Compound & Symmetry & Theory & Reflectivity at 450 nm [%] & Reflectivity at 550 nm [%] & Reflectivity at 633 nm [%] & Reflectivity at 650 nm [%] \\
\hline
monoclinic Nb5TiC4 & C2/m & DFT-r2SCAN & 48 & 50 & 52 & 53 \\